Computed values

Na₃SbS₃ in R3m | DFT (PBE) | magnetic moment 0.00 Bohr magnetons per atom
K2NiF6 in Fm-3m | r²SCAN+rVV10 | magnetic moment 0.00 Bohr magnetons per atom